DFT results

Calculations on RbCuMgSe2 (Cmme) with r²SCAN+rVV10 shifted to the HSE06 gap yield an onset of direct absorption at 1 per μm of 3.46 eV, a theoretical onset above band gap of 0.16 eV, an onset of direct absorption at 10 per μm of 4.22 eV, a direct absorption at 589 nm of 0.00 per μm and an efficiency of an ideal solar cell 0.5 μm thick by direct absorption of 1.5 %.
Calculations on BaZn2V2O8 (P-3) with r²SCAN shifted to the HSE06 gap yield an onset of direct absorption at 1 per μm of 5.42 eV, a theoretical onset above band gap of 0.10 eV, an onset of direct absorption at 10 per μm of 5.45 eV, a direct absorption at 589 nm of 0.00 per μm and an efficiency of an ideal solar cell 0.5 μm thick by direct absorption of 0.0 %.
With r²SCAN+rVV10 shifted to the HSE06 gap, we obtain for C7H14ClN10NdO6 (P-1) (remark: 4f levels left out) an onset of direct absorption at 1 per μm of 5.36 eV, a theoretical onset above band gap of 0.03 eV, an onset of direct absorption at 10 per μm of 5.46 eV, a direct absorption at 589 nm of 0.00 per μm and an efficiency of an ideal solar cell 0.5 μm thick by direct absorption of 0.0 %.
With r²SCAN+rVV10 shifted to the HSE06 gap, we obtain for YPuI6 (C2) an onset of direct absorption at 1 per μm of 3.02 eV, a theoretical onset above band gap of 0.33 eV, an onset of direct absorption at 10 per μm of 4.64 eV, a direct absorption at 589 nm of 0.00 per μm and an efficiency of an ideal solar cell 0.5 μm thick by direct absorption of 2.6 %.
Calculations on C4H4O2 (P21) with r²SCAN+rVV10 shifted to the HSE06 gap yield an onset of direct absorption at 1 per μm of 5.32 eV, a theoretical onset above band gap of 0.38 eV, an onset of direct absorption at 10 per μm of 5.49 eV, a direct absorption at 589 nm of 0.00 per μm and an efficiency of an ideal solar cell 0.5 μm thick by direct absorption of 0.0 %.
Calculations on BaMgP2O7 (P21/c) with r²SCAN shifted to the HSE06 gap yield an onset of direct absorption at 1 per μm of 8.16 eV, a theoretical onset above band gap of 0.87 eV, an onset of direct absorption at 10 per μm of 8.89 eV, a direct absorption at 589 nm of 0.00 per μm and an efficiency of an ideal solar cell 0.5 μm thick by direct absorption of 0.0 %.
Calculations on C16H16 (P21/c) with r²SCAN+rVV10 shifted to the HSE06 gap yield an onset of direct absorption at 1 per μm of 3.27 eV, a theoretical onset above band gap of 0.01 eV, an onset of direct absorption at 10 per μm of 3.56 eV, a direct absorption at 589 nm of 0.00 per μm and an efficiency of an ideal solar cell 0.5 μm thick by direct absorption of 2.4 %.
With r²SCAN shifted to the HSE06 gap, we obtain for Li3Nb7O19 (P63/m) an onset of direct absorption at 1 per μm of 3.99 eV, a theoretical onset above band gap of 0.40 eV, an onset of direct absorption at 10 per μm of 4.38 eV, a direct absorption at 589 nm of 0.00 per μm and an efficiency of an ideal solar cell 0.5 μm thick by direct absorption of 0.1 %.
Calculations on BaBeH4 (P42/nmc) with r²SCAN shifted to the HSE06 gap yield an onset of direct absorption at 1 per μm of 4.30 eV, a theoretical onset above band gap of 0.19 eV, an onset of direct absorption at 10 per μm of 4.66 eV, a direct absorption at 589 nm of 0.00 per μm and an efficiency of an ideal solar cell 0.5 μm thick by direct absorption of 0.0 %.
Calculations on CsCa2Cl5 (Immm) with r²SCAN+rVV10 shifted to the HSE06 gap yield an onset of direct absorption at 1 per μm of 6.78 eV, a theoretical onset above band gap of 0.65 eV, an onset of direct absorption at 10 per μm of 7.40 eV, a direct absorption at 589 nm of 0.00 per μm and an efficiency of an ideal solar cell 0.5 μm thick by direct absorption of 0.0 %.
Calculations on C2H6O2N4 (P21/c) with r²SCAN+rVV10 shifted to the HSE06 gap yield an onset of direct absorption at 1 per μm of 4.68 eV, a theoretical onset above band gap of 0.14 eV, an onset of direct absorption at 10 per μm of 5.47 eV, a direct absorption at 589 nm of 0.00 per μm and an efficiency of an ideal solar cell 0.5 μm thick by direct absorption of 0.0 %.
Calculations on Ca2AtBr3 (R-3m) with r²SCAN+rVV10 shifted to the HSE06 gap yield an onset of direct absorption at 1 per μm of 4.81 eV, a theoretical onset above band gap of 0.09 eV, an onset of direct absorption at 10 per μm of 5.39 eV, a direct absorption at 589 nm of 0.00 per μm and an efficiency of an ideal solar cell 0.5 μm thick by direct absorption of 0.0 %.